DFT results

When a Ga atom (bonded to 4 O at 1.82 to 1.87 Å) (the 2nd highest in coupling of 3 such) in amorphous InGaZnO4 with a low mass density of 5.53 g cm⁻³ (quenched structure 1, no defects) is calculated with LAK on r²SCAN geometries (remark: such values missed their lab check; a learned potential made the glass), the quadrupole coupling C_Q of ⁷¹Ga is 12.8 MHz.